DFT results

| compound | symmetry | method | remark | energy relative to the composition-weighted average of BaTiO3 and SrTiO3 in their R3m forms [meV atom⁻¹] |
|---|---|---|---|---|
| BaSrTi2O6 | #160 | PBEsol | doubtful: the cell and its end members may not have kept one structure | 8.823 |